At the HSE06 (partly with r²SCAN force constants) + T-matrix and Boltzmann transport level, interstitial Zn in 4H-SiC (space group P63mc) (4H polytype, neutral, 1e20 defects/cm³) (remark: the same calculation in r2SCAN missed its lab check; from a small supercell, whose images affect the defect strongly) shows a κ_lat perpendicular to c at 300 K of 169 W/(m K) and a c-axis lattice thermal conductivity κ_L at 300 K of 148 W/(m K).